Crystal & Space group & System & Theory & Minimum As–Te interatomic distance in charge state -1 [angstrom] \\
\hline
rhombohedral Sb$_2$Te$_3$ & No. 166 & interstitial As atom (As$_{i}$) & HSE06 hybrid DFT & 2.55 \\